Simulation summary

Within hybrid DFT (HSE06), an N vacancy near the interface of Si2N2O on Si(001) (0.4 Å into the amorphous Si2N2O from interface 1, at a site bonded to 3 Si) (remark: one site in one model; one charge is only metastable; this method missed its lab check) is found to have an E$_t$ − E$_v$ (+1/-1), a-Si$_2$N$_2$O of 2.88 eV and an E$_c$ − E(+1/-1), amorphous Si$_2$N$_2$O of 2.13 eV.